According to r2SCAN, SiGe3 (No. 156) (+3% biaxial strain in the (0001) plane, other dimensions held) has a mean distance to the nearest neighbour of 2.456 Å, a shortest distance from Si to its first shell of neighbours of 2.418 Å and a longest distance from Si to its first shell of neighbours of 2.461 Å. According to PET-OMat-S (machine-learned potential), ZrY3As4 (No. 65) has a bulk modulus of 84 GPa. At the PBEsol level, NiZrSi2 (No. 63) shows a density of states within about 0.2 eV of the Fermi level of 0.213 states/eV per atom, a shear modulus (Hill average) of 75.66 GPa, a Young's modulus (Hill average) of 197.8 GPa, a Poisson's ratio (Hill average) of 0.307, a longitudinal speed of sound in a polycrystal of 6.756 km/s and a transverse speed of sound in a polycrystal of 3.562 km/s. At the PBEsol level, RuSc4 (No. 87) (on the lattice of Sc4Co) shows a density of states within about 0.2 eV of the Fermi level of 1.077 states/eV per atom. According to GW (G0W0 from PBEsol), rutile-type ZrO2 (No. 136) has a calculated band gap of 5.3 eV. As measured, ZrO2 (phase not stated) has a band gap of 5.8 eV. According to PBEsol, AlFe5Mn2 (No. 139) (remark: doubtful) has a magnetic moment of 1.2 μB per atom. According to PBEsol, a 2D form of AmOI has a lowest optical phonon at the zone centre (negative if imaginary) of 50.77 cm⁻¹. According to r2SCAN+D3(BJ), C7H5NS5 (P-1) (-1.5% uniaxial strain along [100]) has an electron effective mass of 1.68 electron masses.